Simulation summary

Sr3VAsO8 (space group R3m, #160) / PET-MAD-S 1.6 (machine-learned potential) (remark: doubtful: the cell and its end members may not have kept one structure) / mixing energy relative to Sr3V2O8 and Sr3As2O8 in the R-3m structure -2.800 meV per atom